Task: estimate the RPBE on r2SCAN geometries result for the intrinsic stacking fault on (111) in platinum (#225) (2% biaxial compressive strain in the plane) (remark: not checked against measurements).
Answer: fault energy per unit area 207 mJ/m²

Q: What does r2SCAN meta-GGA give for the antiphase boundary on (110) in zinc telluride (#216) (offset in-plane from the ideal structure, free-hole density n<sub>h</sub> = 2×10²⁰/cm³) (remark: not checked against measurements)?
A: The fault energy per unit area is 1138 mJ/m².

Q: What does PBEsol on r2SCAN geometries give for the intrinsic stacking fault on (111) in C (Fd-3m) (under 2% tensile biaxial strain in the plane) (remark: not checked against measurements)?
A: The fault energy per unit area is 362 mJ/m².

Q: What does PBEsol on r2SCAN geometries give for the antiphase boundary on (111) in scandium trialuminide (#221) (1/2[1-10] translation across the fault plane) (remark: the same calculation in r2SCAN missed its lab check)?
A: The fault energy per unit area is 560 mJ/m².

Task: estimate the PBEsol on r2SCAN geometries result for the coherent twin boundary on (111) in silicon (#227) (ε<sub>∥</sub> = +2% (biaxial, in-plane, tension positive)) (remark: not checked against measurements).
Answer: fault energy per unit area 20.6 mJ/m²

Task: estimate the HSE06 on r2SCAN geometries result for the coherent twin boundary on (111) in gallium arsenide (#216) (rotational twin, 2% biaxial compressive strain in-plane) (remark: not checked against measurements).
Answer: fault energy per unit area 15.0 mJ/m²

Q: What does RPBE on r2SCAN geometries give for the I2 intrinsic stacking fault on (0001) in a random hcp Ru<sub>0.833</sub>Pt<sub>0.167</sub> alloy (segregation-free) (remark: the same calculation in r2SCAN missed its lab check)?
A: The γ<sub>SF</sub> is 298 mJ/m².

Q: What does PBEsol on r2SCAN geometries give for the intrinsic stacking fault on (111) in indium phosphide (#216) (ε<sub>∥</sub> = +2% (biaxial, in-plane, tension positive)) (remark: not checked against measurements)?
A: The fault energy per unit area is 26.9 mJ/m².

Task: estimate the LDA on r2SCAN geometries result for the I1 stacking fault on (0001) in titanium (#194) (ε<sub>∥</sub> = +2% (biaxial, in-plane, tension positive)) (remark: not checked against measurements).
Answer: fault energy per unit area 202 mJ/m²

Q: What does PBEsol on r2SCAN geometries give for the I1 stacking fault on (0001) in GaN (P63mc) (under 2% tensile biaxial strain in the plane) (remark: not checked against measurements)?
A: The fault energy per unit area is 24.7 mJ/m².

Q: What does LDA on r2SCAN geometries give for the coherent twin boundary on (111) in CdTe (F-43m) (a rotation twin, under 2% tensile biaxial strain in the plane) (remark: not checked against measurements)?
A: The fault energy per unit area is 9.0 mJ/m².

Task: estimate the RPBE on r2SCAN geometries result for the I3 (T2) stacking fault on (0001) in Hf (P63/mmc) (remark: not checked against measurements).
Answer: fault energy per unit area 341 mJ/m²

Task: estimate the RPBE on r2SCAN geometries result for the antiphase boundary on (112) in CuBe (Pm-3m) (with a shift of 1/2[11-1]) (remark: the same calculation in r2SCAN missed its lab check).
Answer: fault energy per unit area 330 mJ/m²

Q: What does RPBE on r2SCAN geometries give for the coherent twin boundary on (111) in silver (#225) (remark: not checked against measurements)?
A: The fault energy per unit area is 6.3 mJ/m².

Task: estimate the HSE06 on r2SCAN geometries result for the antiphase boundary on (110) in AlSb (F-43m) (under 3% compressive strain along the plane's normal, counting the work against that constant stress) (remark: not checked against measurements).
Answer: fault energy per unit area 449 mJ/m²

Task: estimate the PBEsol on r2SCAN geometries result for the antiphase boundary on (110) in IrAl (Pm-3m) (with a shift of 1/2[1-11], after sliding sideways from the ideal structure, under 3% compressive strain along the plane's normal, counting the work against that constant stress) (remark: the same calculation in r2SCAN missed its lab check).
Answer: fault energy per unit area 783 mJ/m²

Q: What does r2SCAN meta-GGA give for the inversion domain boundary of the type IDB* on (10-10) in zinc oxide (#186) (normal strain of −3% across the plane (negative = compressive), σ<sub>⊥</sub> held at the resulting value and its work included) (remark: not checked against measurements)?
A: The fault energy per unit area is 207 mJ/m².

Q: What does LDA on r2SCAN geometries give for the intrinsic stacking fault on (111) in gold (#225) (2% biaxial compressive strain in the plane) (remark: not checked against measurements)?
A: The fault energy per unit area is 2.7 mJ/m².

Task: estimate the r2SCAN meta-GGA result for the I2 stacking fault on (0001) in InN (P63mc) (with 2×10²⁰ free electrons per cm³) (remark: not checked against measurements).
Answer: fault energy per unit area 81.5 mJ/m²

Task: estimate the HSE06 on r2SCAN geometries result for an intrinsic stacking fault parallel to (111) in randomly alloyed cubic (zinc-blende) InP<sub>0.75</sub>As<sub>0.25</sub> (segregation-free) (remark: the same calculation in r2SCAN missed its lab check).
Answer: γ<sub>SF</sub> 18.5 mJ/m²

Q: What does PBEsol on r2SCAN geometries give for the superlattice intrinsic stacking fault on (111) in Cu<sub>3</sub>Au (#221) (1/3[-1-12] shift, biaxially compressed by 2% parallel to the fault) (remark: the same calculation in r2SCAN missed its lab check)?
A: The fault energy per unit area is 44.5 mJ/m².

Q: What does r2SCAN meta-GGA give for the coherent twin boundary on (111) in copper (#225) (2% biaxial compressive strain in the plane) (remark: not checked against measurements)?
A: The fault energy per unit area is 21.2 mJ/m².

Task: estimate the LDA on r2SCAN geometries result for the antiphase boundary on (110) in boron arsenide (#216) (laterally displaced from the ideal geometry, in-plane biaxial strain ε = −2%) (remark: not checked against measurements).
Answer: fault energy per unit area 336 mJ/m²

Q: What does PBEsol on r2SCAN geometries give for the extrinsic stacking fault on (0001) in Cd (P63/mmc) (remark: not checked against measurements)?
A: The fault energy per unit area is 108 mJ/m².